First-principles data

Formula	Space group	Case	Functional	Remark	Theoretical band-gap energy [eV]	lab value
BeZn	No. 166	-	SCAN	-	0.00	-
NaBiTe2(11-20) surface	No. 160	d_slab = 7.9 Å	r2SCAN meta-GGA	-	1.23	-
ZrPtSe4	P2/m	sheet, 4 layers	r2SCAN meta-GGA	doubtful: the cells may differ in a second way, such as a distortion that only some of them made, so their differences needn't come from the stated change	0.33	-
ZnO(10-10) surface	-	d_slab = 11.4 Å	PBE0@PBE	-	3.24	bulk ZnO (wurtzite, P63mc): band gap 3.37 eV
SnGeSi4	Imm2	(010) surface, 8.1 Å film, hydrogen-capped	HSE06 hybrid DFT	-	1.58	-
B2 NiAl(110) surface	-	d_slab = 12.3 Å	optB88-vdW	-	0.00	bulk NiAl (CsCl structure, Pm-3m): band gap 0 eV (metallic, no gap)
ZnGeO3 ilmenite	-	-	HSE06@PBE	-	4.27	-
ordered Hf0.25Ti0.75O2	No. 156	-	r2SCAN meta-GGA	-	3.89	-
Li2Zn(11-20) surface	No. 160	d_slab = 5.7 Å	DFT (PBE)	-	0.00	-
wurtzite BP(10-10) surface	-	d_slab = 11.0 Å	HSE06+D3(BJ)	-	1.26	bulk BP (F-43m): band gap 2.0 eV (298 K)
ordered Sc0.25Al0.75N	No. 8	-	optB88-vdW	-	3.88	-
CsKMg2F6	Fm-3m	-	HSE06@PBE	-	8.83	-
ZrMnAuIn(110) surface	No. 99	d_slab = 9.8 Å	DFT (PBE)	-	0.00	-
BaSeO3(010) surface	No. 11	d_slab = 5.6 Å	DFT (PBE)	-	4.44	-
ordered Mg0.5Cd0.5Te(11-20) surface	No. 156	d_slab = 4.6 Å	DFT (PBEsol)	-	2.60	-
Sb	-	(0001) film, thickness ≈ 7 Å, Sn substituted for the outermost Sb	HSE06 hybrid DFT	-	0.00	-